r2SCAN meta-GGA gives a nitrogen substitutional on oxygen (N_O) in ZrSiO4 (space group No. 141) (overall spin moment 0 μB when the defect charge is +5, 1 μB when it is +4, metastable arrangement when it is +4) (remark: it has rearranged away from the named sites; the same atoms are lower as another defect; an unsure charge correction; this method missed its lab check) a transition level ε(4+/5+) measured from the VBM of 1.41 eV and a transition level ε(4+/5+) measured down from the CBM of 3.82 eV.
PBEsol on HSE06 geometries predicts that a lutetium–niobium defect pair (Lu_Hf–Nb_Hf) in monoclinic HfO2 (space group No. 14) (charge -1, spin 1/2, about C1 symmetry, nucleus: Hf with 7 O at 2.01 to 2.27 Å, 3.4 Å from the atom with the most spin) (remark: hardly checked against measurements for such a metal; the isotropic part lacks core polarization) has an isotropic hyperfine coupling constant of ¹⁷⁷Hf of 5.11 MHz and a ¹⁷⁷Hf anisotropic hyperfine parameter b (A∥ = a + 2b) of 0.61 MHz.
HSE06 hybrid DFT predicts that a bromine substitutional on oxygen (Br_O) in HfZrO4 (space group No. 2) (at the 2i position of the ordered alloy, a site surrounded by 1 Hf, 2 Zr and 1 O atoms at 2.20 Å on average, with chemical potentials set to their elemental values) (remark: not checked against measurements) has a defect formation energy at the valence band maximum (q = +3) of 0.64 eV.
PBEsol on HSE06 geometries gives a lithium–vacancy defect pair (Li_Mg–V_Mg) in rock-salt MgO (charge -1, spin 1, about C2v symmetry, nucleus: O with 5 Mg at 1.99 to 2.06 Å, 3.04 Å from the atom with the most spin, mean of 2 alike) a ¹⁷O isotropic hyperfine coupling constant of -0.79 MHz, a ¹⁷O anisotropic HFCC A_aniso (A∥ = A_iso + 2A_aniso) of -3.23 MHz, a ¹⁷O quadrupole coupling constant of 1.15 MHz and a ∫(ρ↑ − ρ↓) dV over the atom's Voronoi cell of 0.044 electrons.
r2SCAN on HSE06 geometries predicts that Li on C's site in C (space group Fd-3m) (charge 0, spin 3/2, about C3v symmetry, nucleus: Li with 4 C at 1.74 to 1.78 Å, part of the defect, 1.74 Å from the atom with the most spin) has a ⁷Li isotropic hyperfine coupling constant of -1.43 MHz, a dipolar HFCC A_dip of ⁷Li (A∥ = A_iso + 2A_dip) of 0.62 MHz, a quadrupole coupling constant χ(⁷Li) of 0.00 MHz and a ∫(ρ↑ − ρ↓) dV over the atom's Voronoi cell of 0.301 electrons.
HSE06 on r2SCAN geometries predicts that a Zn atom (bonded to 4 O at 1.92 to 2.07 Å) in a-InZnO (In:Zn = 2:1) (pristine, quenched model 8) (remark: such values missed their lab check; a learned potential made the glass) has a ⁶⁷Zn quadrupole coupling C_Q (eQV_zz/h) of 18.3 MHz.
r2SCAN meta-GGA predicts that Li_i at the 90° Si-core Shockley partial in the basal plane of SiC (space group No. 186) (4H polytype, Burgers vector 1/3⟨1-100⟩, line along ⟨11-20⟩, glide plane (0001), core structure: glide set, with the single-period reconstruction, one defect per 12.3 Å of line) (remark: this method missed its lab check in Si; the clean core has a lower form, which was corrected for) has an E_b to the dislocation (E_b > 0 attractive), E_F − E_VBM = 0.51 eV of 0.36 eV and an E_b to the dislocation (E_b > 0 attractive), E_F − E_VBM = 2.07 eV of 0.43 eV.
HSE06+rVV10 on r2SCAN+rVV10 geometries predicts that one Ta atom on free-standing pristine monolayer WSe2 in the 1H phase, under 2% biaxial tension (adatom binding site, substrate supercell of 81 atoms) has a highest occupied molecular orbital (HOMO) energy with respect to the vacuum on the atom's side of the sheet of -4.52 eV and an energy of the lowest unoccupied state referenced to the atom-side vacuum level of -3.80 eV.
rev-vdW-DF2//r2SCAN+rVV10 predicts that the removal of one surface atom as Ti(g) on restructured form of adsorbate-free C54-TiSi2(001) after adsorbing 7.7 N per nm² (lateral cell area of 1.57 nm²) (remark: not checked against measurements; a rebuilt layer, which a real surface needn't reach; an upper bound) has a minimum removal energy over the sites sampled, any ligands coming from the surface of 6.87 eV.
r2SCAN+rVV10 gives a Co atom (bonded to 4 C, and to 2 Ir of the surface) of intact adsorbed dicobalt hexacarbonyl tert-butylacetylene on pristine Ir(111) (adsorption density 0.63 nm⁻²) (remark: partly dissociated, with a bond stretched by over 18%; at best metastable, as a reacted form is lower) a shortest Co-C bond distance of 1.74 Å, a longest Co–C bond of 1.99 Å, a Co–Ir(surf) bond length of 2.56 Å and a perpendicular height above the outermost heavy atom of the adsorbate-free substrate of 2.2 Å.
r2SCAN meta-GGA predicts that an O atom (bonded to 3 In and 1 Ga; to 2 In and 1 Zn without the defect; 3.96 Å from the defect) at an O vacancy (charge +2; the missing O was bonded to 1 In and 2 Ga; nearest metals In at 1.9 Å, Ga at 2.2 Å, Ga at 2.7 Å, Ga at 3.4 Å and Ga at 3.5 Å) in amorphous In-Ga-Zn oxide (In:Ga:Zn = 3:2:1) (remark: not checked against measurements; a learned potential made the glass; includes a lasting rearrangement of the glass; without the cell's charged background, about 0.2 eV higher per unit of positive charge; with the core hole its sign may differ) has an initial-state O 1s core-level shift (CLS) from the mean O binding energy in the defect-free film of -0.22 eV and a defect-induced initial-state shift in the O 1s binding energy of the same atom of 0.31 eV.
optB86b-vdW on r2SCAN geometries predicts that vacancy-assisted iridium migration in NbSi2 (space group No. 180) (on the Si sublattice, in a pair with one Si vacancy) (remark: the same calculation in r2SCAN missed its lab check) has an extrinsic diffusion activation energy (fixed vacancy concentration) of 0.38 eV.